## ferroelectric orthorhombic HfO$_2$, ($\mathrm{F_{O}}$ + $\mathrm{La_{Hf}}$) complex, charge +1, spin 1/2, on the O site with 3 Hf at a mean 2.10 Å, about C1 symmetry, nucleus: La with 7 O at 2.29 to 2.97 Å and 1 F at 2.46 Å, part of the defect, 2.31 Å from the atom with the most spin
PBEsol on HSE06 geometries results
remark: a lower, rearranged state exists; the electron may be partly the host's own
Voronoi atomic spin population ρ: 0.037 electrons

## 4H-SiC (P63mc), As on Si's site next to Mg on Si's site, 4H polytype, charge +1, spin 1, on the hexagonal site of Si and the quasi-cubic site of Si, about Cs symmetry, nucleus: Si with 4 C at 1.85 to 1.89 Å, 3.77 Å from the atom with the most spin, mean of 2 alike
HSE06 results
Voronoi atomic spin population ρ: 0.005 electrons
atomic s spin population ρ$_s$ (PAW sphere): -0.003 electrons
d contribution to the site's PAW-sphere spin magnetisation: 0.009 electrons